Calculated properties

Ziman's formula (on r2SCAN's electron-phonon coupling, with PBEsol's spin-orbit correction) gives Pt3InGa2 in P6/mmm (spin-orbit: if heavy) a r2SCAN phonon-limited temperature coefficient of resistivity α at 300 K with any correction for spin-orbit coupling of 0.342 % per K.
Ziman's formula (on r2SCAN's electron-phonon coupling, with PBEsol's spin-orbit correction) predicts that monoclinic PtRh2Ba8 in C2/m has a r2SCAN phonon-limited temperature coefficient of resistivity α at 300 K with any correction for spin-orbit coupling of 0.337 % per K.
Ziman's formula (on r2SCAN's electron-phonon coupling, with PBEsol's spin-orbit correction) gives cubic SnAuLi2 in F-43m (spin-orbit: if heavy) a r2SCAN phonon-limited temperature coefficient of resistivity α at 300 K with any correction for spin-orbit coupling of 0.360 % per K.
Ziman's formula (on r2SCAN's electron-phonon coupling, with PBEsol's spin-orbit correction) gives orthorhombic Sn3Ir2Rh in Amm2 (spin-orbit: if heavy) a r2SCAN phonon-limited temperature coefficient of resistivity α at 300 K with any correction for spin-orbit coupling of 0.351 % per K.
Ziman's formula (on r2SCAN's electron-phonon coupling, with PBEsol's spin-orbit correction) gives D022 hafnium trialuminide (spin-orbit: if heavy) a r2SCAN phonon-limited temperature coefficient of resistivity α at 300 K with any correction for spin-orbit coupling of 0.393 % per K.
Ziman's formula (on r2SCAN's electron-phonon coupling, with PBEsol's spin-orbit correction) predicts that rhombohedral Zn2AuCs in R3m (spin-orbit: if heavy) has a r2SCAN phonon-limited temperature coefficient of resistivity α at 300 K with any correction for spin-orbit coupling of 0.342 % per K.
Ziman's formula (on r2SCAN's electron-phonon coupling, with PBEsol's spin-orbit correction) gives HfZrOs2 in P4/mmm a r2SCAN phonon-limited temperature coefficient of resistivity α at 300 K with any correction for spin-orbit coupling of 0.368 % per K.
Ziman's formula (on r2SCAN's electron-phonon coupling, with PBEsol's spin-orbit correction) predicts that tetragonal Bi2Zn2Cs in I4/mmm (spin-orbit: if heavy) has a r2SCAN phonon-limited temperature coefficient of resistivity α at 300 K with any correction for spin-orbit coupling of 0.339 % per K.
Ziman's formula (on r2SCAN's electron-phonon coupling, with PBEsol's spin-orbit correction) gives NiPd2Sn4 in R-3m a r2SCAN phonon-limited temperature coefficient of resistivity α at 300 K with any correction for spin-orbit coupling of 0.347 % per K.
Ziman's formula (on r2SCAN's electron-phonon coupling, with PBEsol's spin-orbit correction) predicts that rhombohedral BiSc2Sb in R-3m (spin-orbit: if heavy) has a r2SCAN phonon-limited temperature coefficient of resistivity α at 300 K with any correction for spin-orbit coupling of 0.367 % per K.
Ziman's formula (on r2SCAN's electron-phonon coupling, with PBEsol's spin-orbit correction) gives hexagonal SnNb in P6/mmm (spin-orbit: if heavy) a r2SCAN phonon-limited temperature coefficient of resistivity α at 300 K with any correction for spin-orbit coupling of 0.366 % per K.
Ziman's formula (on r2SCAN's electron-phonon coupling, with PBEsol's spin-orbit correction) predicts that cubic TcReV2 in Fm-3m (spin-orbit: if heavy) has a r2SCAN phonon-limited temperature coefficient of resistivity α at 300 K with any correction for spin-orbit coupling of 0.398 % per K.
Ziman's formula (on r2SCAN's electron-phonon coupling, with PBEsol's spin-orbit correction) predicts that rhombohedral YLaSbTe in R3m (spin-orbit: if heavy) has a r2SCAN phonon-limited temperature coefficient of resistivity α at 300 K with any correction for spin-orbit coupling of 0.349 % per K.
Ziman's formula (on r2SCAN's electron-phonon coupling, with PBEsol's spin-orbit correction) gives HfAu2 in P6222 (spin-orbit: if heavy) a r2SCAN phonon-limited temperature coefficient of resistivity α at 300 K with any correction for spin-orbit coupling of 0.345 % per K.
Ziman's formula (on r2SCAN's electron-phonon coupling, with PBEsol's spin-orbit correction) gives rhombohedral Sc7As4Te3 in R-3m (spin-orbit: if heavy) a r2SCAN phonon-limited temperature coefficient of resistivity α at 300 K with any correction for spin-orbit coupling of 0.376 % per K.
Ziman's formula (on r2SCAN's electron-phonon coupling, with PBEsol's spin-orbit correction) predicts that tetragonal Ga6ZrHf in I4mm (spin-orbit: if heavy) has a r2SCAN phonon-limited temperature coefficient of resistivity α at 300 K with any correction for spin-orbit coupling of 0.358 % per K.
Ziman's formula (on r2SCAN's electron-phonon coupling, with PBEsol's spin-orbit correction) gives rhombohedral Hf2InC (hafnium indium carbide) in R-3m (spin-orbit: if heavy) a r2SCAN phonon-limited temperature coefficient of resistivity α at 300 K with any correction for spin-orbit coupling of 0.389 % per K.
Ziman's formula (on r2SCAN's electron-phonon coupling, with PBEsol's spin-orbit correction) predicts that tetragonal ReZr2CN in P4/nmm (spin-orbit: if heavy) has a r2SCAN phonon-limited temperature coefficient of resistivity α at 300 K with any correction for spin-orbit coupling of 0.427 % per K.
Ziman's formula (on r2SCAN's electron-phonon coupling, with PBEsol's spin-orbit correction) gives Hf4C3N in R-3m (spin-orbit: if heavy) a r2SCAN phonon-limited temperature coefficient of resistivity α at 300 K with any correction for spin-orbit coupling of 0.488 % per K.
Ziman's formula (on r2SCAN's electron-phonon coupling, with PBEsol's spin-orbit correction) gives tetragonal Al6YLu in P4/mmm (spin-orbit: if heavy) a r2SCAN phonon-limited temperature coefficient of resistivity α at 300 K with any correction for spin-orbit coupling of 0.388 % per K.
Ziman's formula (on r2SCAN's electron-phonon coupling, with PBEsol's spin-orbit correction) gives rhombohedral MoPt2O4 in R-3m (spin-orbit: if heavy) a r2SCAN phonon-limited temperature coefficient of resistivity α at 300 K with any correction for spin-orbit coupling of 0.358 % per K.
Ziman's formula (on r2SCAN's electron-phonon coupling, with PBEsol's spin-orbit correction) gives rhombohedral Th4C3As in R-3m (spin-orbit: if heavy) a r2SCAN phonon-limited temperature coefficient of resistivity α at 300 K with any correction for spin-orbit coupling of 0.403 % per K.
Ziman's formula (on r2SCAN's electron-phonon coupling, with PBEsol's spin-orbit correction) predicts that hexagonal Sn2Rh3Ge in P-6 (spin-orbit: if heavy) has a r2SCAN phonon-limited temperature coefficient of resistivity α at 300 K with any correction for spin-orbit coupling of 0.349 % per K.
Ziman's formula (on r2SCAN's electron-phonon coupling, with PBEsol's spin-orbit correction) predicts that orthorhombic In2CsSbAs in Pmmn (spin-orbit: if heavy) has a r2SCAN phonon-limited temperature coefficient of resistivity α at 300 K with any correction for spin-orbit coupling of 0.340 % per K.
Ziman's formula (on r2SCAN's electron-phonon coupling, with PBEsol's spin-orbit correction) gives tetragonal Os8Hf7Sc in P4/mmm a r2SCAN phonon-limited temperature coefficient of resistivity α at 300 K with any correction for spin-orbit coupling of 0.359 % per K.
Ziman's formula (on r2SCAN's electron-phonon coupling, with PBEsol's spin-orbit correction) predicts that tetragonal Ga2Nb2Ta in P4/mbm (spin-orbit: if heavy) has a r2SCAN phonon-limited temperature coefficient of resistivity α at 300 K with any correction for spin-orbit coupling of 0.370 % per K.
Ziman's formula (on r2SCAN's electron-phonon coupling, with PBEsol's spin-orbit correction) predicts that rhombohedral Sn4IrNi2 in R-3m (spin-orbit: if heavy) has a r2SCAN phonon-limited temperature coefficient of resistivity α at 300 K with any correction for spin-orbit coupling of 0.352 % per K.
Ziman's formula (on r2SCAN's electron-phonon coupling, with PBEsol's spin-orbit correction) predicts that L10 CdPt (spin-orbit: if heavy) has a r2SCAN phonon-limited temperature coefficient of resistivity α at 300 K with any correction for spin-orbit coupling of 0.344 % per K.
Ziman's formula (on r2SCAN's electron-phonon coupling, with PBEsol's spin-orbit correction) predicts that rock-salt hafnium nitride in Fm-3m (spin-orbit: if heavy) has a r2SCAN phonon-limited temperature coefficient of resistivity α at 300 K with any correction for spin-orbit coupling of 0.399 % per K.
Ziman's formula (on r2SCAN's electron-phonon coupling, with PBEsol's spin-orbit correction) predicts that rhombohedral Sc7As5Te2 in R-3m (spin-orbit: if heavy) has a r2SCAN phonon-limited temperature coefficient of resistivity α at 300 K with any correction for spin-orbit coupling of 0.385 % per K.
Ziman's formula (on r2SCAN's electron-phonon coupling, with PBEsol's spin-orbit correction) gives cubic TaBaO3 in Pm-3m (spin-orbit: if heavy) a r2SCAN phonon-limited temperature coefficient of resistivity α at 300 K with any correction for spin-orbit coupling of 0.487 % per K.
Ziman's formula (on r2SCAN's electron-phonon coupling, with PBEsol's spin-orbit correction) gives orthorhombic SnLu3Se2 in Immm (spin-orbit: if heavy) a r2SCAN phonon-limited temperature coefficient of resistivity α at 300 K with any correction for spin-orbit coupling of 0.348 % per K.